## ScIrSi (Pnma)
derived from VASP (r2SCAN) and from the RPA on formation and cohesion (on r2SCAN's orbitals) results
RPA–DFT formation energy discrepancy: 0.09 eV atom⁻¹

## Ir(NO2)3 (R3)
derived from VASP (r2SCAN) and from the RPA on formation and cohesion (on r2SCAN's orbitals) results
RPA–DFT formation energy discrepancy: 0.15 eV atom⁻¹